With PET-OMAD-S (machine-learned potential), we obtain for $\mathrm{Pb_{Ga}}$ in tetragonal Ga$_{2}$LaPd$_{5}$Y [P4/mmm, #123] (1/8 substitution) a substitution energy of 1.49 eV.

With hybrid DFT (HSE06), we obtain for $\mathrm{In_{Al}}$ in trigonal AlAuLu [P31m, #157] (1/9 substitution) (remark: doubtful: it includes the strain energy of another functional's geometry) a substitution energy of 0.25 eV.

With PET-OMat-S (machine-learned potential), we obtain for $\mathrm{Sb_{Mn}}$ in tetragonal manganese(II) selenide [P4/nmm, #129] (1/16 substitution) (remark: doubtful: it includes the strain energy of another functional's geometry) a substitution energy of 0.86 eV.

Calculations on $\mathrm{Al_{Ga}}$ in hexagonal GaLa$_{3}$ [P6$_{3}$/mmc, #194] (1/6 substitution) with DFT (r2SCAN) yield a substitution energy of 0.32 eV.

Calculations on $\mathrm{Br_{S}}$ (site 1 of 2) in monoclinic PbSSeSn [Cm, #8] (1/9 substitution) with r2SCAN+rVV10 (remark: doubtful) yield a substitution energy of 0.08 eV.

With r2SCAN+D4, we obtain for $\mathrm{Cd_{Al}}$ in monoclinic Ag$_{2}$Al$_{2}$Zn$_{3}$ [C2/m, #12] (1/8 substitution) a substitution energy of 0.09 eV.

With DFT (PBEsol), we obtain for $\mathrm{P_{As}}$ (site 2 of 3) in monoclinic Al$_{5}$As$_{3}$InN$_{3}$ [Cm, #8] (1/9 substitution) a substitution energy of -0.48 eV.

Calculations on $\mathrm{As_{S}}$ (next to 2 Hf and 1 Zr) in a sheet of HfS$_{2}$Se$_{2}$Zr (1/12 substitution) with PET-MAD-S 1.6 (machine-learned potential) yield a substitution energy of 2.79 eV.

Calculations on $\mathrm{Ge_{Ga}}$ in tetragonal cadmium gallate [P$\bar{4}$2m, #111] (1/8 substitution) with DFT (r2SCAN) (remark: doubtful) yield a substitution energy of 1.32 eV.

Calculations on $\mathrm{Cd_{Zn}}$ (6-fold site) in triclinic NiZn$_{3}$Zr [P$\bar{1}$, #2] (1/18 substitution) with hybrid DFT (HSE06) yield a substitution energy of 0.39 eV.

With PET-OMAD-S (machine-learned potential), we obtain for Sb substituting for Ge in Y3Al4Ge2 [P31m] (1 in 6) a substitution energy of 0.34 eV.

With DFT (PBEsol), we obtain for $\mathrm{Ni_{Sn}}$ in chalcopyrite zinc tin arsenide (1/8 substitution) (remark: doubtful) a substitution energy of 1.21 eV.

Calculations on $\mathrm{Sb_{P}}$ in trigonal F$_{2}$O$_{6}$P$_{2}$Ti [P$\bar{3}$, #147] (1/6 substitution) with DFT (LDA) (remark: doubtful: it includes the strain energy of another functional's geometry) yield a substitution energy of 4.87 eV.

With DFT (r2SCAN), we obtain for Cu substituting for Zn in Sc4Co3Zn [P4/mmm] (1 in 4) a substitution energy of 0.31 eV.

With DFT (r2SCAN), we obtain for $\mathrm{Sn_{Ru}}$ (site 4 of 4) in triclinic Ba$_{2}$O$_{18}$Ru$_{7}$ [P$\bar{1}$, #2] (1/7 substitution) (remark: doubtful) a substitution energy of -1.62 eV.

With DFT (PBEsol), we obtain for $\mathrm{Li_{V}}$ (12-fold site) in tetragonal B$_{2}$V$_{3}$ [P4/mbm, #127] (1/18 substitution) a substitution energy of 2.12 eV.

Calculations on $\mathrm{B_{C}}$ (site 1 of 2) in trigonal dimolybdenum carbide [P$\bar{3}$1m, #162] (1/9 substitution) with DFT (r2SCAN) yield a substitution energy of 0.15 eV.

With MS-PBEl, we obtain for $\mathrm{Sn_{Se}}$ in stannite copper cadmium germanium selenide (1/16 substitution) (remark: doubtful: it includes the strain energy of another functional's geometry) a substitution energy of 1.79 eV.

Calculations on $\mathrm{Se_{Br}}$ in hexagonal BrCaHS [P6$_{3}$mc, #186] (1/18 substitution) with hybrid DFT (HSE06) yield a substitution energy of 2.61 eV.

With DFT (PBEsol), we obtain for $\mathrm{Li_{Nb}}$ in A15 Nb$_{3}$Rh (1/24 substitution) a substitution energy of 1.25 eV.

Calculations on $\mathrm{As_{Al}}$ (12-fold site) in ε-Al$_{8}$Fe$_{5}$ (1/16 substitution) with hybrid DFT (HSE06) (remark: doubtful) yield a substitution energy of 0.48 eV.

Calculations on $\mathrm{In_{Mg}}$ in cubic magnesium orthosilicate [Fd$\bar{3}$m, #227] (1/16 substitution) with r2SCAN+rVV10 yield a substitution energy of 6.23 eV.

With DFT (r2SCAN), we obtain for $\mathrm{S_{Te}}$ in rhombohedral Pd$_{2}$Te$_{3}$ [R$\bar{3}$c, #167] (1/18 substitution) (remark: doubtful: it relaxed to a cell whose proportions differ from the given one's by over 8%) a substitution energy of 0.27 eV.

Calculations on Cd substituting for Ti in Ba3Ti2O6 [I4/mmm] (1 in 6) with r2SCAN+SOC (remark: doubtful: it includes the strain energy of another functional's geometry) yield a substitution energy of 2.91 eV.